Simulation summary

| Compound | Space group | Functional | Result |
|---|---|---|---|
| Ga₂PbO₄ | Pnma | DFT-PBEsol | density 7.05 g/cm³; energy above competing phases 58 meV/atom |
| Zn₇O₆S | P6₃ | DFT-r2SCAN | density 5.48 g/cm³; energy above competing phases 34 meV/atom; cohesive energy 3.67 eV/atom |
| ordered TaNiIn₀.₅Ga₀.₅ | P-4m2 | DFT-r2SCAN | density 11.15 g/cm³; energy above competing phases 88 meV/atom; cohesive energy 5.31 eV/atom |
| Ru₃HfScDy | P4mm | DFT-PBEsol | density 11.23 g/cm³; states at Fermi level 0.52 per eV per atom |
| W₂CuN₃ | P-3m1 | DFT-r2SCAN | density 12.22 g/cm³; energy above competing phases 131 meV/atom; cohesive energy 6.03 eV/atom |
| Ru₄Fe₈Ta₁₁Hf₂Sr₅Sb₁₃S₅ | P-4m2 | DFT-r2SCAN | density 9.17 g/cm³; energy above competing phases 33 meV/atom; cohesive energy 5.31 eV/atom; states at Fermi level 0.03 per eV per atom |
| TiSc₂C₃ | P-3m1 | DFT-r2SCAN | density 4.07 g/cm³; energy above competing phases 227 meV/atom; cohesive energy 6.43 eV/atom; states at Fermi level 0.49 per eV per atom |
| SnBeP₂ | P3m1 | DFT-r2SCAN | density 4.27 g/cm³; energy above competing phases 315 meV/atom; cohesive energy 3.44 eV/atom; states at Fermi level 0.26 per eV per atom |
| Cu₃GeS₄ | I-42m | r2SCAN+rVV10 | density 4.58 g/cm³; energy above competing phases -17 meV/atom; cohesive energy 4.03 eV/atom; states at Fermi level 0.57 per eV per atom |
| AuSr₂O₃ | Immm | DFT-r2SCAN | density 7.27 g/cm³; energy above competing phases 81 meV/atom; cohesive energy 4.67 eV/atom; states at Fermi level 0.07 per eV per atom |
| MnLiF₃ | R-3 | r2SCAN+U | density 3.56 g/cm³; energy above competing phases 43 meV/atom |
| ZnBeIr₄Ti₂ | R-3m | DFT-r2SCAN | density 14.43 g/cm³; energy above competing phases 4 meV/atom; cohesive energy 6.22 eV/atom; states at Fermi level 0.05 per eV per atom |
| Sn₄Ag₃KGe₃Si₃As₁₂ | C2 | r2SCAN+rVV10 | density 5.33 g/cm³; energy above competing phases 56 meV/atom; cohesive energy 3.46 eV/atom |
| Zn₂MgAs₂ | I4₁/acd | r2SCAN+rVV10 | density 4.81 g/cm³; energy above competing phases 39 meV/atom; cohesive energy 2.65 eV/atom |
| Os₅NiRe₄ | Amm2 | DFT-r2SCAN | density 20.94 g/cm³; energy above competing phases 11 meV/atom; cohesive energy 7.52 eV/atom; states at Fermi level 0.55 per eV per atom |
| Al₂MgAs₂Se | Pmn2₁ | r2SCAN+rVV10 | density 3.58 g/cm³; energy above competing phases 25 meV/atom; cohesive energy 3.89 eV/atom |
| Ca2YCu2Si2S | P21/m | DFT-r2SCAN | density 3.92 g/cm³; energy above competing phases 79 meV/atom; cohesive energy 4.53 eV/atom; states at Fermi level 0.39 per eV per atom |
| LaIr3SiB | P-6m2 | DFT-r2SCAN | density 13.48 g/cm³; energy above competing phases 98 meV/atom; cohesive energy 6.82 eV/atom; states at Fermi level 0.27 per eV per atom |
| PHF₄ | Cmcm | r2SCAN+rVV10 | density 2.41 g/cm³; energy above competing phases 36 meV/atom; cohesive energy 3.84 eV/atom |
| Ca₂O | P4₂/mnm | DFT-r2SCAN | density 2.57 g/cm³; energy above competing phases 287 meV/atom; cohesive energy 4.19 eV/atom; states at Fermi level 0.11 per eV per atom |
| ReWCaKO₈ | I-4 | DFT-r2SCAN | density 5.48 g/cm³; energy above competing phases 23 meV/atom; cohesive energy 5.87 eV/atom |
| VCu₂LiSe₄ | P-42m | DFT-r2SCAN | density 4.65 g/cm³; cohesive energy 3.72 eV/atom |
| Cd₂ScLaLi₂Sb₂As₂ | P-3m1 | DFT-PBEsol | density 5.68 g/cm³ |
| TaNaSe₂ | P6₃/mmc | r2SCAN+rVV10 | density 7.55 g/cm³; energy above competing phases -17 meV/atom; cohesive energy 4.83 eV/atom |